Calculated properties

YLu₃Ni₄Sb₄ (P4̄3m)
functional: DFT-HSE06
remark: doubtful: it includes the strain energy of another functional's geometry
energy relative to the composition-weighted average of YNiSb and LuNiSb in their F4̄3m forms: 1.429 meV per atom

YLuNi2Sb2 (P-4m2)
functional: DFT-HSE06
remark: doubtful: it includes the strain energy of another functional's geometry
energy relative to the composition-weighted average of YNiSb and LuNiSb in their F4̄3m forms: 1.889 meV per atom